| compound | space group | case | method | electron work function [eV] |
|---|---|---|---|---|
| C15 ScNi2 | - | (211) surface plane, NM calculation | DFT (r2SCAN) | 3.92 |
| hexagonal NiPdP | P-62m | (10-10) surface plane, NM calculation | DFT (r2SCAN) | 4.88 |
| tetragonal Rh2HfSn | I4/mmm | (112) surface plane | DFT (r2SCAN) | 4.15 |
| Ta4CoBe | I422 | (103) surface, no spin | DFT (r2SCAN) | 4.08 |
| tetragonal Sc2RhGa | P4/mmm | (102) surface plane | r2SCAN+rVV10 | 3.89 |
| orthorhombic Zr6ON2 | Pnnm | (013) surface plane | DFT (r2SCAN) | 3.40 |
| orthorhombic YNiGe2 | Cmcm | (131) surface plane, NM calculation | DFT (r2SCAN) | 4.10 |
| LiRuIn2 | Fm-3m | (110) surface | DFT (r2SCAN) | 4.24 |
| orthorhombic Zr3PbC | Cmcm | (130) surface plane | r2SCAN+rVV10 | 3.83 |
| hexagonal Ti4SnC3 | P63/mmc | (10-12) surface plane | r2SCAN+rVV10 | 3.61 |
| YNi2Si | Pnma | (201) surface, no spin | DFT-PBEsol | 3.79 |
| La2Cu2Al | Immm | (013) surface | r2SCAN+rVV10 | 3.28 |
| PdTl | P63/mmc | (10-10) surface | DFT (r2SCAN) | 3.84 |
| tetragonal Fe2Pt | I41/amd | (118) surface plane | DFT (r2SCAN) | 4.75 |
| rhombohedral CaGdO2 | R-3m | (10-17) surface plane | r2SCAN+rVV10 | 3.32 |
| orthorhombic InTe2 | Pnnm | (130) surface plane | r2SCAN+rVV10 | 5.19 |